Computed values

RPBE run on Er2Cu4P5(116) (space group I4/mmm, #139) finished: RPBE activation energy for NH3* dissociation = 1.19 eV, dissociative adsorption barrier of gas-phase NH3 (RPBE) = 0.34 eV, RPBE dissociative adsorption energy of NH3 (adjacent fragments) = -0.28 eV, RPBE transition-state energy for NH3 dissociation = 0.34 eV, RPBE molecular adsorption energy of NH3 = -0.86 eV